Computed values

| compound | symmetry | system | functional | remark | result |
|---|---|---|---|---|---|
| Zr2TaGe2 | P4/mbm | (101) surface, 9.9 Å film | DFT-r2SCAN | - | average nearest-neighbor distance ⟨d_NN⟩ 2.655 angstrom; extent of the slab's atomic coordinates along the surface normal 9.205 angstrom; closest atom–atom distance 2.535 angstrom |
| V3W3N4 | #99 | - | DFT-PBEsol | without LO-TO splitting | top zone-centre optical mode 644 1/cm |
| Ti5Se4 | #87 | point defect Sn_Ti (7-fold site), 1 in 15 | DFT-r2SCAN | - | energy of substitution 3.19 eV |
| Be2Si2SbAs3 | #5 | - | GW (G0W0 from r²SCAN) | - | photon energy at which the absorption coefficient reaches 10 μm⁻¹ 2.922 eV; 589 nm reflectivity 31.23 %; real part of the complex refractive index at 589 nm 3.534; 589 nm extinction coefficient 0.017; real part of the complex refractive index at 193 nm 1.842; 193 nm extinction coefficient 2.980 |
| CsTeSe3 | #14 | (001) surface plane, 19.6 Å film | HISS | - | calculated electronic band gap 1.61 eV |
| HfTiSi2O8 | #71 | - | r²SCAN+rVV10 | - | calculated direct gap E_g,dir 1.895 eV |
| K4Ag3AuC8 | Fmmm | - | DFT-HSE06 | - | calculated electronic band gap 3.56 eV |
| c-In2O3 | - | point defect Bi_In (site 1 of 2), 1 in 16 | DFT-HSE06 | doubtful: it includes the strain energy of another functional's geometry | energy of substitution 1.88 eV |
| Mg4IrZn | I4/mcm | Cu substituting for Ir, 1 in 8 | DFT-PBEsol | - | near-Fermi-level density of states (DOS, window half-width ≈ 0.4 eV) 0.407 states/eV per atom |
| LaScGeO5 | #15 | point defect Ba_La, 1 in 4 | DFT-HSE06 | - | length of lattice vector a 6.921 angstrom; unit-cell parameter b 9.355 angstrom; unit cell dimension c 7.446 angstrom; average of the 7 shortest interatomic distances from the doping site 2.748 angstrom; relative variation of the volume per atom 3.018 % |
| Cr5Al | Cmmm | (010) surface, 12.1 Å film | DFT-PBEsol | doubtful | near-Fermi-level density of states (DOS, window half-width ≈ 0.2 eV) 0.739 states/eV per atom; spin polarization near the Fermi level -3.38 %; largest atomic spin magnetic moment 2.316 Bohr magnetons |
| Pd5Zn | P-62m | neutral Pd vacancy (next to 9 Pd and 3 Zn), 36-atom cell | DFT-r2SCAN | - | near-Fermi-level density of states (DOS, window half-width ≈ 0.4 eV) 1.163 states/eV per atom |
| Ga3AlP2As2 | #42 | neutral point defect Vac_As, 32-atom cell | DFT-r2SCAN | - | calculated largest energy gap near the Fermi level 0.343 eV; calculated highest occupied to lowest unoccupied eigenvalue gap 0.000 eV |
| Zr3Hf3GeSi2 | #189 | - | MS-B86bl | - | near-Fermi-level density of states (DOS, window half-width ≈ 0.4 eV) 0.634 states/eV per atom |
| ScInAl2N4 | #166 | point defect P_N (site 4 of 5), 12.5% P | r²SCAN+D3(BJ) | - | calculated highest occupied to lowest unoccupied eigenvalue gap 0.000 eV |
| V4GaC2 | #63 | point defect In_Ga, 1 in 6 | optPBE-vdW | - | near-Fermi-level density of states (DOS, window half-width ≈ 0.4 eV) 0.669 states/eV per atom |